DFT results

## non-crystalline HfO2 with 6.7 surface OH groups per square nanometer, reaction C3H3N2* + H* → imidazole at a full inhibitor layer of imidazole (bound by imidazole + OH* → C3H3N2* + H2O; 3.3 per nm²), 1.19 nm² cell
transition-state theory on HSE06-D3(BJ)//r2SCAN+rVV10 results
remark: r2SCAN+rVV10 missed its lab check on layers' densities and losses; one patch of a glass that a learned potential made
log10(kf/s⁻¹) at 250 °C: 11.6

## non-crystalline Al2O3 with 7.2 surface OH groups per square nanometer, reaction C8H11O2Si* + H* → C6H6 + C2H6O2Si* at a full inhibitor layer of trimethoxy(phenyl)silane (bound by SiPh(OMe)3 + H* → SiC8H11O2* + CH4O; 1.8 per nm²), 1.11 nm² cell
transition-state theory on optB88-vdW//r2SCAN+rVV10 results
remark: r2SCAN+rVV10 missed its lab check on layers' densities and losses; one patch of a glass that a learned potential made; the slab has a lower form; with estimated vibrations
log10(kf/s⁻¹) at 250 °C: -0.1

## bare Mo(110), reaction C2H5O* → C2H4 + OH* at a full inhibitor layer of ethanol (bound by EtOH → C2H5O* + ½ H2; 5.9 per nm²), 1.54 nm² cell
transition-state theory on rev-vdW-DF2//r2SCAN+rVV10 results
remark: r2SCAN+rVV10 missed its lab check on layers' densities and losses; the reference surface relaxed to a lower form; with estimated vibrations
log10(kf/s⁻¹) at 250 °C: 5.1